1. CH$_{3}$CHO(ads) → CH$_{3}$CO(ads) + H(ads) on Ni-terminated δ-Ni$_{2}$Si(100) (axes b < a < c): optB88-vdW//rev-vdW-DF2 (remark: the same calculation in rev-vdW-DF2 missed its lab check) activation energy from the adsorbed reactant 0.26 eV, TS energy vs. gas-phase reactant -0.71 eV
2. F–H bond cleavage in adsorbed HF on Ru(0001), leaving F* and H*: optB88-vdW//rev-vdW-DF2 (remark: the same calculation in rev-vdW-DF2 missed its lab check) activation energy from the adsorbed reactant 0.38 eV, TS energy vs. gas-phase reactant 0.15 eV